{"formula": "protolysis MoO2F2 + HN(CH3)2 → MoO2(N(CH3)2)F + HF (gas phase)", "xc": "PBE0-D3(BJ)//ωB97X-D3(BJ)", "remark": "the same calculation in ωB97M-V missed its lab check on transition metals' reaction enthalpies", "enthalpy of reaction at 298 K [kJ mol⁻¹]": 9.3}
{"formula": "amorphous InGaZnO_x (In/Ga/Zn molar ratio 2/1/3)", "case": "O atom (bonded to 1 In, 1 Ga and 2 Zn; 3.03 Å from the defect) at an O vacancy holding two H (charge 0; as two H on metals; the missing O was bonded to 2 In and 2 Zn; nearest metals In at 2.2 Å, In at 2.2 Å, Zn at 2.4 Å, Zn at 3.1 Å and Zn at 3.1 Å)", "xc": "HSE06 on r2SCAN geometries", "remark": "such values missed their lab check; a learned potential made the glass", "¹⁷O quadrupole coupling constant (C_Q) [MHz]": 2.30}
{"formula": "Sc at the (310)[001] Σ5 STGB of bcc Mo", "case": "replacing Mo, 3.19 solute atoms per nm²", "xc": "DFT (r2SCAN)", "smallest distance between an scandium atom and any molybdenum atom [Å]": 2.71, "Bader charge q_B of the Sc impurity [e]": 1.38, "normal expansion relative to the clean grain boundary [Å]": 0.11}
{"formula": "cubic gallium(III) arsenide", "case": "Pt interstitial (Pt_i), charge 0, atom: As with 4 Ga at 2.43 to 2.63 Å and 1 Pt at 2.51 Å, 2.5 Å from the defect", "xc": "DFT (r2SCAN)", "ground-state partial charge on arsenic from Bader analysis [e]": -0.57, "Δq_Bader(As) relative to the pristine bulk [e]": 0.10}
{"formula": "clean Ge(100)-p(2×2) with buckled dimers", "case": "reaction InMe2* → InMe* + Me* (further dissociation; following InMe3 → InMe2* + Me*; the grafted In is bonded to two Ge of the surface), cell cross-section 1.28 nm² parallel to the surface", "xc": "HSE06-D3(BJ)//r2SCAN+rVV10", "remark": "not checked against measurements", "energy change of the reaction [eV]": -0.72, "reaction energy for forming the product at the most favorable site found [eV]": -1.11}
{"formula": "Ir(111) surface with a 1/4 ML (2×2) oxygen overlayer in fcc hollow sites", "case": "Cl atom (bonded to Ir of the surface) of reacted NbCl5 (split into Cl4Nb (on Ir and O) and Cl (on Ir)), adsorbate coverage of 0.98 per nm²", "xc": "r2SCAN ΔSCF on r2SCAN+rVV10 geometries", "remark": "not checked against measurements; other products may be lower", "ΔE_B(Cl 2p3/2) + Φ(adsorbate-free surface), relative to the average over 5 Cl bonded to Nb in gaseous NbCl5 [eV]": -3.39, "initial-state part of the Cl 2p3/2 shift (relative to Cl bonded to Nb in gaseous NbCl5, a mean over 5 such atoms, after adding the adsorbate-free surface's work function) [eV]": -0.79, "final-state (screening) part of the Cl 2p3/2 shift (relative to Cl bonded to Nb in gaseous NbCl5, a mean over 5 such atoms, after adding the adsorbate-free surface's work function) [eV]": -2.60}
{"formula": "amorphous In-Ga-Zn oxide (In:Ga:Zn = 1:3:6)", "case": "O atom (bonded to 1 Ga and 3 Zn; 3.85 Å from the defect) at an O vacancy (charge +2; the missing O was bonded to 1 Ga and 2 Zn; nearest metals Zn at 2.3 Å, Zn at 2.4 Å, Zn at 2.9 Å, Ga at 3.0 Å and Ga at 3.1 Å)", "xc": "DFT (r2SCAN)", "remark": "such values missed their lab check; a learned potential made the glass; includes a lasting rearrangement of the glass", "¹⁷O quadrupole coupling constant (C_Q) [MHz]": -2.76, "asymmetry parameter η of the electric field gradient tensor": 0.38}
{"formula": "amorphous In-Zn oxide (In:Zn = 1:5)", "case": "O atom (bonded to 4 Zn at 1.99 to 2.05 Å), defect-free, quenched sample 4", "xc": "DFT (r2SCAN)", "remark": "such values missed their lab check; a learned potential made the glass; the sign means little, as η is near 1", "¹⁷O quadrupole coupling constant (C_Q) [MHz]": -1.43, "asymmetry parameter η of the electric field gradient tensor": 0.97}
{"formula": "one zirconium atom on an unsupported 1T-SnS2 monolayer with two sulfur vacancies, one on each side, at the closest possible distance", "xc": "HSE06+rVV10 on r2SCAN+rVV10 geometries", "remark": "not checked against measurements; a trap on the path costs more to leave", "out-of-plane migration barrier through the layer from the landing site [eV]": 1.97}
{"formula": "amorphous indium-gallium oxide (2:1 In:Ga)", "case": "In atom (bonded to 5 O; 3.21 Å from the defect) at an O vacancy holding two H (charge +2; as one H on metal and a hydroxyl; the missing O was bonded to 1 In and 2 Ga; nearest metals Ga at 1.8 Å, Ga at 2.0 Å, In at 2.6 Å, In at 3.3 Å and In at 3.3 Å)", "xc": "DFT (r2SCAN)", "remark": "not checked against measurements; a learned potential made the glass; includes a lasting rearrangement of the glass; without the cell's charged background, about 0.2 eV higher per unit of positive charge; with the core hole its sign may differ", "In 1s binding energy shift in the initial-state approximation, relative to the In mean in the pristine film [eV]": 0.16, "initial-state ΔBE(In 1s) vs. the same atom without the defect [eV]": 0.25}
{"formula": "5-atom Al cluster on the bare RuAl(110) surface", "case": "no reaction with the surface", "xc": "RPBE", "remark": "the same calculation in r2SCAN+rVV10 missed its lab check; a larger cell may hold a lower, longer shape", "energy difference between heaped or upright and flat-lying structures (former minus latter) [eV]": 0.85}
{"formula": "dissociation of adsorbed CHCHC to adsorbed CHC and CH on Si-terminated HfSi(210) (lattice constants b < c < a)", "xc": "harmonic transition-state theory on r2SCAN+rVV10//rev-vdW-DF2", "remark": "the same calculation in rev-vdW-DF2 missed its lab check on barriers", "log10 of the forward rate constant in s⁻¹ at 200 °C": -4.2, "log10 of the forward rate constant in s⁻¹ at 300 °C": -1.1, "log10 of the forward rate constant in s⁻¹ at 400 °C": 1.2, "log10 of the backward rate constant in site⁻¹ s⁻¹ at 300 °C and unit coverages": 3.3}
{"formula": "excess argon atom in a-Ti37Al27C36", "case": "averaged over the simulated samples, no tunneling contribution", "xc": "r2SCAN + harmonic transition-state theory", "remark": "not checked against measurements; a site's energy may be too low, if the glass itself settled; a saddle's energy may be too low, if the glass itself settled; a most stable site has a host atom moved to another place, and a lower one may have been missed; an unconverged hop may be higher; mostly host atoms move at a saddle, so the prefactor is poor; leaves out a cell with no converged saddle; for H in metallic glasses such barriers are mostly above the measured ones; a learned potential made the glass; may be off by several orders of magnitude", "log10 of the diffusion coefficient in m²/s at 25 °C": -59.9, "log10 of the diffusion coefficient in m²/s at 100 °C": -49.3, "log10 of the diffusion coefficient in m²/s at 400 °C": -30.5}
{"formula": "Sn", "sg": "I41/amd", "case": "white-tin-type structure, in shear on (010) along [001], other stresses relaxed", "xc": "DFT (r2SCAN)", "frequency of the softest non-translational phonon mode in a small supercell under 7% shear strain (negative values denote imaginary modes) [THz]": 0.97}
{"formula": "adsorbed iron cluster of 5 atoms on single-layer MoTe2", "case": "most stable configuration found, no reaction with the surface", "xc": "r2SCAN+rVV10", "remark": "this method missed its lab check; an atom lies within the surface; includes the cost of raising sunken adatoms to the surface; rests on an intact structure that is metastable against reacting with the surface", "detachment energy of one atom to an isolated adatom [eV]": 0.01}
{"formula": "ordered Mg0.125Zn0.875Se", "sg": "F-43m", "case": "Si dopant on a Mg site (Si_Mg), alloy with ordered site occupancies", "xc": "hybrid DFT (HSE06)", "r_min(Si–Se), charge state q = +2 [Å]": 2.31, "off-center displacement of Si (charge state +2) [Å]": 0.00, "r_min(Si–Se), charge state q = 0 [Å]": 2.42, "off-center displacement of Si (charge state 0) [Å]": 1.56}
{"formula": "B on Si's site near the interface of SiO2 on Si0.75Ge0.25(001) strained to Si", "case": "3.5 Å into the Si0.75Ge0.25 from interface 1", "xc": "DFT (r2SCAN)", "remark": "one site in one model; shallow levels aren't counted", "stable charge from the valence band maximum to the conduction band minimum of Si0.75Ge0.25 [e]": -1}
{"formula": "zirconium oxide", "sg": "P21/c", "case": "monoclinic baddeleyite phase, a < b < c, β = 99°, sheared on the (011) plane in the [100] direction, other stresses relaxed to zero", "xc": "DFT (r2SCAN)", "volumetric strain at a shear strain of 1.4% [%]": -0.2, "volumetric strain at a shear strain of 3.5% [%]": -0.5, "volumetric strain at a shear strain of 7% [%]": -1.0, "volumetric strain at a shear strain of 10.5% [%]": -1.5, "volumetric strain at a shear strain of 12.2% [%]": -1.6, "volumetric strain at a shear strain of 14% [%]": -1.4}
{"formula": "MoO2Br2* on Mo3Si(110) (Si-terminated) with 14.8 H per nm² pre-adsorbed", "case": "1.35 nm² of surface per periodic cell", "xc": "r2SCAN+rVV10//rev-vdW-DF2", "remark": "the same calculation in rev-vdW-DF2 missed its lab check on clean surfaces; the layer rearranges into a higher form than its reference, and a lower one may exist", "E_ad (negative = bound) [eV]": -3.69}
{"formula": "amorphous InGaZnO_x (In/Ga/Zn molar ratio 10/1/1)", "case": "In atom (bonded to 5 O; 2.71 Å from the defect) at interstitial H (charge -1; as a hydroxyl; nearest metals In at 2.4 Å, In at 2.5 Å, In at 2.7 Å, In at 2.9 Å and Ga at 3.2 Å)", "xc": "DFT (r2SCAN)", "remark": "not checked against measurements; a learned potential made the glass; it may ionize in a larger cell; metals trap two of the electrons, and in HSE06 such forms are almost never as stable as charge +1; includes a lasting rearrangement of the glass; without the cell's charged background, about 0.2 eV higher per unit of positive charge; with the core hole its sign may differ", "In 1s binding energy shift in the initial-state approximation, relative to the In mean in the pristine film [eV]": 0.16, "initial-state ΔBE(In 1s) vs. the same atom without the defect [eV]": -0.03}
{"formula": "the aqueous cleavage of the Si-O bond of Si(CH3)2(OH)-OSiH3 (a cluster model of a low-k organosilicate) by HF with H3O⁺", "case": "3 further explicit waters, etchant at 1 mol/L, its parts already together, direct path with no adduct", "xc": "r2SCAN-D4/SMD//B3LYP-D4", "remark": "this method missed its lab check", "Gibbs energy of activation Δ‡G with respect to the separate reactants (Si-F forms as Si-O breaks, transfer of 2 H, T = 25 °C) [kJ mol⁻¹]": 85.6}
{"formula": "amorphous SiO2 with 4.1 OH per nm²", "case": "band of the antisymmetric C-H stretch of CH3 bonded to N (the lower in wavenumber of 2 such; 2 modes per cell) at the reacting site before the step (O)2Hf(NEtMe)2* + H2O → (O)2Hf(NEtMe)(OH)* + HNEtMe (earlier: Hf(NEtMe)4 binds at O-H and loses NEtMe as HNEtMe, then the grafted group loses NEtMe as HNEtMe to another O-H), 1.5 nm² cell", "xc": "DFT-PBEsol", "remark": "such values missed their lab check in r2SCAN+rVV10; one small patch, and a learned potential made the glass", "harmonic freq. (intensity-weighted avg.) [1/cm]": 2916}
{"formula": "polar orthorhombic (Pca21) Hf0.5Zr0.5O2", "case": "(101) film at +3% biaxial strain, one quasi-random Hf16Zr16O64 cell, uniform polarization reversal with the polar and spacer layers swapping roles", "xc": "r2SCAN+rVV10", "remark": "not checked against measurements", "half of the polarisation reversal 2P_s along the c-axis [μC/cm²]": 43.1, "OOP spontaneous polarization [μC/cm²]": 30.2}
{"formula": "F-doped amorphous In-Ga-O (one F_O, In:Ga = 3:1)", "case": "O site, first shell in the undefected cell: 2 Ga at 1.84, 1.98 Å + 2 In at 2.24, 2.43 Å", "xc": "HISS", "remark": "a learned potential made the glass; not checked against measurements; one site in one model", "Fermi level, counted upwards from the conduction band minimum, at which the ion takes two electrons and parts into a neutral O vacancy and a distant ion (charge +1) [eV]": 0.81}
{"formula": "single Fe adatom at a close-packed step of V(110)", "xc": "transition-state theory on r2SCAN+rVV10 with PBEsol's prefactor", "remark": "this method missed its lab check on barriers; the adatom is metastable, as it's lower once it enters or rearranges the surface; functionals disagree on its spin; the prefactor is assumed, and may be tenfold off", "step-edge exchange rate per path for adatom descent at 25 °C [s⁻¹]": 1.1e+07, "step-edge exchange rate per path for adatom descent at 100 °C [s⁻¹]": 1.4e+08, "step-edge exchange rate per path for adatom descent at 250 °C [s⁻¹]": 2.5e+09, "step-edge exchange rate per path for adatom descent at 400 °C [s⁻¹]": 1.3e+10}
{"formula": "(0001) surface of β-Si3N4 covered with NH2 (6.0 nm⁻²) and NH (6.0 nm⁻²)", "case": "reaction N-H* + TiCp(NMe2)3 → N-Ti(C5H5)(NMe2)2* + HNMe2 (first ligand exchange), calculated in a cell of 1.50 square nanometers", "xc": "r2SCAN+rVV10", "Hirshfeld (stockholder) charge of the reacting Ti atom in the transition structure [e]": 0.84, "post-reaction HOMO level of the slab relative to E_vac (any gaseous by-product removed) [eV]": -4.36, "lowest unoccupied eigenvalue of the final-state slab (E_vac = 0, any gas-phase product removed) [eV]": -1.79, "μ_after − μ_before for the surface in this step (per cell, outward component, without any gaseous product) [e Å]": -0.11}
{"formula": "wurtzite aluminum nitride", "case": "Pt dopant on an Al site (Pt_Al), N↑ − N↓ equivalent to 2 μB at q = +1 and 3 μB at q = 0", "xc": "hybrid DFT (HSE06)", "remark": "such barriers missed their lab check, and real ones can be far lower", "Marcus barrier for valence-band hole capture by the 0 charge state [eV]": 0.20}
{"formula": "gaseous Cu(nacnac)(OH2)", "case": "name: aqua(N,N'-dimethyl-2,4-pentanediiminato)copper", "xc": "ωB97M-V//ωB97X-D3(BJ)", "remark": "the ion is at best metastable", "copper 4s content of the orbital containing the added electron in the fragmented negative ion [%]": 66, "nitrogen 2p content of the orbital containing the added electron in the fragmented negative ion [%]": 4, "proportion of the fragmented anion's extra-electron orbital not accounted for by shells occupied in the isolated atoms [%]": 22, "r.m.s. radius of the captured electron's orbital in the anion after dissociation [Å]": 2.8}
{"formula": "monoclinic hafnium dioxide", "case": "defect pair of a Sn dopant on a Hf site and a H interstitial (Sn_Hf–H_i), total magnetic moment 0 μB for q = -1 and 1 μB for q = -2, metastable configuration at q = -2", "xc": "HISS", "remark": "one charge is never the lowest (negative U); the pair isn't bound at some charges; such values missed their lab check", "vertical photoionisation energy for electron release from charge state -2 [eV]": 2.12}
{"formula": "corundum (aluminium oxide)", "case": "defect pair of a Hf dopant on an Al site and a N dopant on an O site (Hf_Al–N_O), charge -1, spin 1/2, about C1 symmetry, nucleus: O with 3 Al at 1.81 to 2.05 Å and 1 Hf at 2.21 Å, 2.21 Å from the atom with the most spin", "xc": "DD-PBE0 on HSE06 geometries", "a_iso(¹⁷O) [MHz]": -12.0, "anisotropic ¹⁷O hyperfine coupling constant b (A∥ = a + 2b) [MHz]": -3.84, "net spin within the atom's Voronoi cell [electrons]": 0.044}
{"formula": "O vacancy near the interface of ZrO2/SiO2 on Si(001)", "case": "1.8 Å into the amorphous ZrO2 from interface 3, the second SiO2/ZrO2 interface, bonded to 3 zirconium atoms", "xc": "hybrid DFT (HSE06)", "remark": "one site in one model; the glass itself may hold the carrier; a lower structure may be missing; this method missed its lab check", "thermodynamic transition level ε(+2/+1) relative to the Si valence band maximum [eV]": 1.05, "depth of the (+2/+1) transition level below the Si conduction band edge [eV]": 0.08, "(+2/+1) charge transition level above the a-ZrO2 VBM [eV]": 4.31, "E_C − E_t (+2/+1, a-ZrO2) [eV]": 0.75, "(+2/+1) charge transition level above the a-SiO2 VBM [eV]": 4.89, "E_C − E_t (+2/+1, a-SiO2) [eV]": 2.58}
{"formula": "polar orthorhombic Hf0.5Zr0.5O2(111) thin film (space group Pca2_1) with platinum (111) top and bottom electrodes shorted together", "case": "6 cation planes thick, ordered alloy, fcc Pt strained to fit the film, abrupt single-domain model, polarization counted from cubic fluorite, with Si in place of all the outermost cations at its top interface, polarized toward the top interface", "xc": "LDA on r2SCAN+rVV10 geometries", "remark": "the same calculation in HSE06 missed its lab check; an electrode reconstructed; rough, as the potential in the film isn't linear", "conduction-band offset from the electrode Fermi level (P away from the interface) [eV]": 1.89, "electron Schottky barrier height with polarization pointing toward the interface [eV]": 1.48, "hole Schottky barrier height with polarization pointing away from the interface [eV]": 2.03, "depth of the valence-band maximum below the electrode Fermi level (P toward the interface) [eV]": 2.43}